DFT results

Li5 N1 (Pmma)
functional: r²SCAN
formation energy: -0.29 eV per atom

Pt3InAs5 (P-3)
functional: r2SCAN+rVV10
formation energy: -0.52 eV per atom

Al2 Fe1 Te6 Zn1 (P2)
functional: r2SCAN+rVV10
formation energy: -0.37 eV per atom

bismuth chromite (BiCrO₃) (Pnma)
functional: r2SCAN+U
weak ferromagnetic magnetization μ_0M: 11.6 mT

Ca1 Ge2 Se4 Sn1 (P4/mmm)
functional: r2SCAN+rVV10
compression modulus: 60 GPa

Fe1 Sc2(110) surface (P1̄)
functional: r²SCAN
E_vac − E_F: 3.06 eV

Sc2Zr3O4N2I4 (P-3m1)
functional: r2SCAN+rVV10
net spin moment: 0.00 Bohr magnetons per atom

Fe8O9(OH)6 (P1)
functional: r2SCAN+U+rVV10
mean atomic volume: 9.1 Å³ per atom

As3 Rh1 Zn3 (P6₃/mmc)
functional: r2SCAN+rVV10
formation energy: -0.05 eV per atom

Bi3 Hf1 Pb1 Pt4 Y3 (P4̄3m), temperature: 300, doping: 20
functional: r²SCAN
n-type Fermi surface complexity factor N_v*K* at 10²⁰ cm⁻³ and 300 K: 1.4
ratio of the maximum n-type power factor along the best axis to the worst-axis power factor at the same carrier concentration and 300 K: 1.0
complexity factor (p-type, 10²⁰ carriers/cm³, 300 K): 1.6
best-to-worst-axis S²σ ratio at 300 K, at the hole concentration that maximizes the best-axis S²σ: 1.0

Pt2 Se1 (P2₁2₁2₁), non-spin-polarized
functional: r2SCAN+rVV10
ρ: 14.01 g cm⁻³
cohesive energy E_c: 5.04 eV per atom
DOS at the Fermi level: 0.354 per eV per atom

O8 Os1 Re3 (Immm)
functional: r²SCAN
remark: the magnetic order is undecided
net spin moment: 0.00 Bohr magnetons per atom

Ba1 O6 Pb1 Zr2 (R3)
functional: r²SCAN
ρ: 7.01 g cm⁻³
energy above the convex hull of competing phases: 23 meV per atom
cohesive energy E_c: 6.48 eV per atom

Cu1 Fe1 O5 Sc2 (P6̄m2)
functional: r2SCAN+U+rVV10
stabilization energy of the most stable spin configuration found, collinear or not, relative to the trial's own configuration: 16.7 meV per magnetic atom
energy gain of noncollinear order at fixed geometry: 21.2 meV per magnetic atom
∠(S_i, S_j) for the closest spins that are neither parallel nor antiparallel: 120 °
noncollinear stabilization energy relative to the most stable collinear configuration: 16.7 meV per magnetic atom
stabilisation energy of non-coplanar magnetic order with respect to the lowest-energy planar or collinear order: 0.0 meV per magnetic atom
energy of the FM state above the lowest magnetic order (collinear or noncollinear): 259 meV per magnetic atom

N3 Nb1 Sn1 Sr1 (P2₁/m)
functional: r²SCAN
net spin moment: 0.00 Bohr magnetons per atom

Ge3 Nb4 (C2/m)
functional: r²SCAN
formation energy: -0.49 eV per atom

Cu1 Li1 Mn1 O4 Sn1 (I4̄)
functional: r2SCAN+U
computed band gap: 0.00 eV

Ta3 W1(001) surface (P4/nmm)
functional: r²SCAN
surface formation energy: 2.77 J m⁻²

Ba2 K1 Nb2 O9 Ru1 (P2/m), double counting: following, bands: pbesol, kelvin: 600
functional: PBEsol+DMFT at 600 K
spectral weight on magnetic ions normalised to the total at the poorer edge of the DMFT energy gap, assigned 0 if there is no gap or a broad band sets it: 0.00 %

Cs2 Mn1 Se4 V1(001) surface (P4₂22)
functional: r2SCAN+rVV10
IP: 1.85 eV

Ti6Sn2O (I4/mmm)
functional: r2SCAN+DMFT at 600 K with a fixed double counting
spectral weight on magnetic ions normalised to the total at the poorer edge of the DMFT energy gap, assigned 0 if there is no gap or a broad band sets it: 0.00 %

Ag1 Al2 Cr1 (P4/mmm)
functional: r²SCAN
mean atomic volume: 17.3 Å³ per atom

Co1 F12 Rh2 (R3̄), double counting: following, bands: pbesol, kelvin: 600
functional: PBEsol+DMFT at 600 K
magnetic-ion contribution to the states at the poorer edge of that gap: 71 %

OsSb2O7 (Pc)
functional: r2SCAN+rVV10
site magnetic moment (max.): 0.44 μ_B
saturation magnetisation μ_0M_s: 0.00 T
spin polarization ratio at the Fermi energy (absolute value): 0.00 %
energy of the lowest non-ferromagnetic order relative to the ferromagnetic state: -13 meV per magnetic atom